Computed values

According to r²SCAN + dilute-defect thermodynamics, the Al-Y compound Al3Y [P6_3/mmc] (Al-rich by 0.2 at.%) (remark: this method missed its lab check on diffusion in compounds) has an effective diffusion activation energy, Al vacancy mechanism, c direction, 300 °C, including vacancy formation and migration of 2.94 eV, a Q_eff ∥ c (300 °C, Al antisite-vacancy pair, formation + migration) of 3.55 eV, a Q_eff ∥ c (300 °C, Y antisite-vacancy pair, formation + migration) of 7.17 eV and an Ea,eff for Al_i-mediated diffusion along [001] at 300 °C (formation + migration) of 3.26 eV.
At the r²SCAN + dilute-defect thermodynamics level, Al3Zr [Pm-3m] (0.2 at.% excess Al) (remark: this method missed its lab check on diffusion in compounds) shows a sum of effective vacancy formation energy and migration energy for diffusion via Al vacancies at 300 °C of 1.89 eV, a sum of effective vacancy formation energy and migration energy for diffusion via Zr vacancies at 300 °C of 3.62 eV, a total effective activation energy Q for diffusion by the Al antisite/vacancy defect pair at 300 °C, sum of formation and migration terms of 4.38 eV, a total effective activation energy Q for diffusion by the Zr antisite/vacancy defect pair at 300 °C, sum of formation and migration terms of 3.89 eV, an effective activation energy for diffusion via the Al interstitial at 300 °C (formation + migration) of 3.20 eV and an effective activation energy for diffusion via the Zr interstitial at 300 °C (formation + migration) of 6.14 eV.